First-principles data

Sc4ZrFe5 [P4/mmm]
functional: PBEsol
cell volume per atom: 14.8 Å³/atom